[r2SCAN+rVV10+SOC] V2Mo5 (C2/m), (001) surface, 20.4 Å film: mean density of states in a window of roughly ±0.2 eV centred on E_F = 0.605 states/eV per atom
[PBEsol] Ni3Fe2Mn (101) surface (P4/nmm, no. 129), 9.9 Å slab: mean density of states in a window of roughly ±0.2 eV centred on E_F = 1.168 states/eV per atom, spin polarization near E_F = -13.03 %, highest spin magnetic moment among all atomic sites = 3.636 μB